Relaxed structures from a DFT study of InMe3 adsorbed on Ge(110), with one H on each top Ge atom

They can include metastable forms and reference structures, such as a clean host or a free molecule. Learned potentials proposed many of the starting structures, and made any amorphous part.

A slab (C3Ge60H33In), relaxed in r2SCAN+rVV10 with the first 24 atoms held:
97
Lattice="11.9997 0 0 0 11.3135 0 0 0 31" pbc="T T F"
H 2 0.518 5
H 6 0.518 5
H 10 0.518 5
H 0 3.724 5
H 4 3.724 5
H 8 3.724 5
H 2 6.175 5
H 6 6.175 5
H 10 6.175 5
H 0 9.381 5
H 4 9.381 5
H 8 9.381 5
Ge 2 1.414 6.253
Ge 6 1.414 6.253
Ge 10 1.414 6.253
Ge 0 2.828 6.253
Ge 4 2.828 6.253
Ge 8 2.828 6.253
Ge 2 7.071 6.253
Ge 6 7.071 6.253
Ge 10 7.071 6.253
Ge 0 8.485 6.253
Ge 4 8.485 6.253
Ge 8 8.485 6.253
Ge 0 4.245 8.23
Ge 4 4.243 8.232
Ge 7.999 4.243 8.233
Ge 2 5.657 8.233
Ge 6 5.657 8.234
Ge 9.999 5.656 8.231
Ge 0 9.899 8.235
Ge 4 9.899 8.233
Ge 7.999 9.9 8.233
Ge 2 11.311 8.233
Ge 6 11.312 8.232
Ge 10 11.311 8.232
Ge 1.999 1.409 10.228
Ge 5.999 1.41 10.226
Ge 10 1.41 10.225
Ge 0 2.825 10.217
Ge 3.999 2.826 10.222
Ge 7.999 2.825 10.224
Ge 2 7.073 10.224
Ge 6 7.072 10.227
Ge 9.999 7.074 10.219
Ge 0 8.489 10.231
Ge 3.999 8.489 10.228
Ge 8 8.489 10.226
Ge 1.996 0.002 12.23
Ge 6 0 12.222
Ge 10.003 0.002 12.224
Ge 4.001 4.239 12.213
Ge 7.999 4.24 12.215
Ge 11.998 4.252 12.199
Ge 2.004 5.657 12.214
Ge 5.999 5.656 12.219
Ge 9.994 5.659 12.208
Ge 3.998 9.901 12.225
Ge 8.001 9.9 12.223
Ge 11.999 9.891 12.238
Ge 2.011 1.439 14.206
Ge 6 1.43 14.194
Ge 9.989 1.43 14.203
Ge 4.009 2.825 14.194
Ge 7.995 2.821 14.195
Ge 11.997 2.805 14.16
Ge 2.004 7.073 14.195
Ge 5.999 7.083 14.193
Ge 9.99 7.07 14.188
Ge 11.995 8.449 14.211
Ge 3.998 8.466 14.194
Ge 7.999 8.466 14.192
H 5.999 0.535 15.448
H 10.004 0.521 15.443
H 4.024 3.735 15.432
H 7.99 3.726 15.441
H 11.995 3.776 15.388
H 9.964 6.143 15.415
H 2.026 6.157 15.434
H 5.999 6.186 15.445
H 3.995 9.36 15.449
H 8.005 9.359 15.447
H 1.989 0.539 15.455
H 11.993 9.344 15.464
H 0.07 6.62 16.931
H 2.292 2.4 17.283
H 9.586 2.789 17.265
H 2.801 4.084 17.53
H 10.746 1.521 17.716
In 0.043 3.969 17.704
C 11.648 6.109 17.797
C 10.419 2.54 17.925
C 2.11 3.308 17.86
H 10.583 6.329 17.852
H 0.138 6.511 18.688
H 2.326 3.082 18.907
H 10.049 2.576 18.952

A slab (C3Ge60H33In), relaxed in r2SCAN+rVV10 with the first 24 atoms held:
97
Lattice="11.9997 0 0 0 11.3135 0 0 0 31" pbc="T T F"
H 2 0.518 5
H 6 0.518 5
H 10 0.518 5
H 0 3.724 5
H 4 3.724 5
H 8 3.724 5
H 2 6.175 5
H 6 6.175 5
H 10 6.175 5
H 0 9.381 5
H 4 9.381 5
H 8 9.381 5
Ge 2 1.414 6.253
Ge 6 1.414 6.253
Ge 10 1.414 6.253
Ge 0 2.828 6.253
Ge 4 2.828 6.253
Ge 8 2.828 6.253
Ge 2 7.071 6.253
Ge 6 7.071 6.253
Ge 10 7.071 6.253
Ge 0 8.485 6.253
Ge 4 8.485 6.253
Ge 8 8.485 6.253
Ge 0 4.243 8.233
Ge 4 4.243 8.233
Ge 8 4.245 8.23
Ge 2 5.657 8.234
Ge 6 5.656 8.231
Ge 10 5.657 8.233
Ge 0 9.899 8.233
Ge 3.999 9.9 8.233
Ge 8 9.899 8.235
Ge 2 11.312 8.232
Ge 6 11.311 8.232
Ge 10 11.311 8.233
Ge 2 1.41 10.225
Ge 6 1.409 10.226
Ge 9.999 1.409 10.228
Ge 0 2.825 10.223
Ge 3.999 2.825 10.224
Ge 8 2.824 10.217
Ge 2 7.072 10.227
Ge 6 7.073 10.22
Ge 10 7.072 10.224
Ge 0 8.489 10.228
Ge 4 8.489 10.227
Ge 8 8.489 10.231
Ge 2.001 0 12.222
Ge 6.003 0.001 12.225
Ge 9.996 0 12.228
Ge 0.001 4.238 12.213
Ge 3.999 4.24 12.215
Ge 7.999 4.252 12.199
Ge 2 5.655 12.219
Ge 5.995 5.659 12.209
Ge 10.005 5.656 12.214
Ge -0.001 9.901 12.224
Ge 4.001 9.9 12.223
Ge 7.999 9.89 12.238
Ge 2 1.429 14.195
Ge 5.989 1.43 14.204
Ge 10.011 1.435 14.204
Ge 0.008 2.823 14.195
Ge 3.994 2.82 14.195
Ge 7.998 2.804 14.16
Ge 2 7.083 14.192
Ge 5.991 7.07 14.19
Ge 10.007 7.073 14.194
Ge 7.997 8.447 14.212
Ge 0 8.466 14.193
Ge 4.001 8.466 14.192
H 2 0.534 15.448
H 6.005 0.522 15.444
H 0.021 3.732 15.434
H 3.989 3.727 15.439
H 7.998 3.772 15.389
H 5.965 6.143 15.418
H 2 6.186 15.445
H 10.033 6.155 15.432
H 4.005 9.359 15.447
H 11.996 9.36 15.448
H 9.989 0.534 15.452
H 7.996 9.343 15.465
H 8.102 6.59 16.897
H 5.562 2.831 17.248
H 10.249 2.322 17.289
H 10.806 3.986 17.561
H 6.679 1.539 17.736
In 8.043 3.95 17.706
C 7.704 6.101 17.787
C 6.378 2.57 17.924
C 10.089 3.228 17.875
H 6.646 6.345 17.878
H 8.235 6.505 18.652
H 5.993 2.633 18.945
H 10.287 2.984 18.922

A slab (C3Ge60H33In), relaxed in r2SCAN+rVV10 with the first 24 atoms held:
97
Lattice="11.9997 0 0 0 11.3135 0 0 0 31" pbc="T T F"
H 2 0.518 5
H 6 0.518 5
H 10 0.518 5
H 0 3.724 5
H 4 3.724 5
H 8 3.724 5
H 2 6.175 5
H 6 6.175 5
H 10 6.175 5
H 0 9.381 5
H 4 9.381 5
H 8 9.381 5
Ge 2 1.414 6.253
Ge 6 1.414 6.253
Ge 10 1.414 6.253
Ge 0 2.828 6.253
Ge 4 2.828 6.253
Ge 8 2.828 6.253
Ge 2 7.071 6.253
Ge 6 7.071 6.253
Ge 10 7.071 6.253
Ge 0 8.485 6.253
Ge 4 8.485 6.253
Ge 8 8.485 6.253
Ge 0.001 4.242 8.233
Ge 4.001 4.244 8.231
Ge 8.001 4.243 8.233
Ge 2 5.656 8.232
Ge 6.001 5.656 8.232
Ge 10.002 5.657 8.234
Ge 0.001 9.899 8.233
Ge 4 9.899 8.236
Ge 8.002 9.9 8.233
Ge 2.001 11.311 8.234
Ge 6 11.31 8.232
Ge 10.001 11.311 8.232
Ge 2.002 1.409 10.229
Ge 6.001 1.409 10.224
Ge 10.001 1.41 10.225
Ge 0.001 2.825 10.223
Ge 4.001 2.824 10.218
Ge 8.002 2.825 10.222
Ge 2.002 7.072 10.223
Ge 6.003 7.073 10.221
Ge 10.003 7.071 10.227
Ge 0.003 8.489 10.229
Ge 4.001 8.488 10.233
Ge 8.003 8.488 10.226
Ge 2.007 0.005 12.232
Ge 10.002 0 12.222
Ge 0.002 4.238 12.215
Ge 8.004 4.237 12.214
Ge 4.004 4.251 12.202
Ge 1.998 5.656 12.214
Ge 6.009 5.657 12.209
Ge 10.002 5.654 12.218
Ge 0.005 9.903 12.225
Ge 4.001 9.89 12.24
Ge 8.002 9.898 12.223
Ge 5.999 11.312 12.22
Ge 1.995 1.439 14.212
Ge 6.016 1.426 14.197
Ge 10.002 1.427 14.195
Ge 4.011 2.805 14.166
Ge 8.009 2.818 14.195
Ge 11.994 2.821 14.197
Ge 1.994 7.073 14.193
Ge 6.01 7.068 14.189
Ge 10.002 7.083 14.191
Ge 4.004 8.447 14.213
Ge 0.002 8.467 14.193
Ge 8.001 8.464 14.192
H 5.999 0.508 15.431
H 10.002 0.532 15.448
H 8.013 3.728 15.435
H 11.976 3.734 15.435
H 4.024 3.769 15.398
H 6.035 6.143 15.418
H 1.965 6.154 15.431
H 10.005 6.186 15.444
H 0.005 9.36 15.448
H 7.998 9.358 15.447
H 2.013 0.532 15.455
H 4.007 9.342 15.466
H 3.79 6.625 16.97
H 5.927 1.855 17.417
H 1.485 3.627 17.354
H 2.245 2.03 17.525
H 6.874 3.351 17.56
In 4.19 3.992 17.731
C 4.31 6.165 17.812
H 5.344 6.511 17.823
C 6.004 2.811 17.934
C 2.234 3.054 17.901
H 3.818 6.501 18.729
H 6.165 2.602 18.994
H 1.934 3.024 18.952

A slab (C3Ge60H33In), relaxed in r2SCAN+rVV10 with the first 24 atoms held:
97
Lattice="11.9997 0 0 0 11.3135 0 0 0 31" pbc="T T F"
H 2 0.518 5
H 6 0.518 5
H 10 0.518 5
H 0 3.724 5
H 4 3.724 5
H 8 3.724 5
H 2 6.175 5
H 6 6.175 5
H 10 6.175 5
H 0 9.381 5
H 4 9.381 5
H 8 9.381 5
Ge 2 1.414 6.253
Ge 6 1.414 6.253
Ge 10 1.414 6.253
Ge 0 2.828 6.253
Ge 4 2.828 6.253
Ge 8 2.828 6.253
Ge 2 7.071 6.253
Ge 6 7.071 6.253
Ge 10 7.071 6.253
Ge 0 8.485 6.253
Ge 4 8.485 6.253
Ge 8 8.485 6.253
Ge 0 4.244 8.233
Ge 4 4.244 8.23
Ge 8 4.243 8.234
Ge 2.001 5.656 8.233
Ge 6.001 5.656 8.233
Ge 9.999 5.657 8.234
Ge 0 9.9 8.232
Ge 4.001 9.9 8.233
Ge 8 9.899 8.234
Ge 2 11.312 8.233
Ge 6.001 11.312 8.234
Ge 10 11.312 8.231
Ge 1.999 1.413 10.224
Ge 6.001 1.416 10.226
Ge 10.001 1.413 10.22
Ge 0 2.83 10.225
Ge 3.999 2.828 10.219
Ge 8.002 2.83 10.227
Ge 2.001 7.072 10.224
Ge 6.002 7.067 10.228
Ge 10 7.07 10.227
Ge 0 8.485 10.224
Ge 4.003 8.486 10.225
Ge 7.999 8.486 10.227
Ge 0.001 4.244 12.219
Ge 3.997 4.245 12.207
Ge 8.004 4.242 12.223
Ge 1.999 5.66 12.218
Ge 6.001 5.654 12.224
Ge 10.002 5.66 12.223
Ge 0.001 9.896 12.218
Ge 3.998 9.896 12.221
Ge 8.002 9.898 12.224
Ge 2 11.311 12.217
Ge 5.999 11.31 12.22
Ge 10.003 11.311 12.21
Ge 1.998 1.424 14.19
Ge 10.014 1.415 14.186
Ge 5.998 1.47 14.171
Ge 0.002 2.812 14.189
Ge 3.979 2.83 14.186
Ge 8.026 2.815 14.203
Ge 2 7.086 14.193
Ge 5.996 7.082 14.197
Ge 10 7.089 14.197
Ge 0.001 8.472 14.195
Ge 3.999 8.469 14.194
Ge 7.996 8.468 14.196
H 2.005 0.53 15.445
H 5.987 0.538 15.427
H 10.031 0.506 15.426
H -0.001 3.704 15.445
H 3.965 3.748 15.418
H 2 6.186 15.443
H 5.997 6.184 15.449
H 10 6.19 15.448
H 0.003 9.372 15.444
H 3.997 9.373 15.438
H 7.988 9.37 15.445
H 8.033 3.713 15.453
H 6.013 3.698 16.944
H 8.472 10.974 17.225
H 3.717 11.05 17.368
H 8.863 1.365 17.533
In 6.121 1.039 17.717
C 8.232 0.529 17.838
C 5.594 3.151 17.79
H 4.516 3.308 17.811
H 4.96 9.84 17.752
C 4.587 10.836 17.991
H 6.025 3.574 18.7
H 8.472 0.283 18.875
H 4.262 10.841 19.034

The free adsorbate (C3H9In), relaxed in r2SCAN+rVV10:
13
C3H9In
In 0 -0.003 -0.004
C -1.63 -1.434 0.056
H -1.275 -2.461 -0.023
H -2.331 -1.24 -0.757
H -2.179 -1.326 0.993
C -0.427 2.123 -0.055
H -1.483 2.331 0.115
H -0.147 2.527 -1.029
H 0.164 2.646 0.698
C 2.057 -0.69 -0.006
H 2.189 -1.498 -0.727
H 2.754 0.113 -0.241
H 2.308 -1.087 0.98
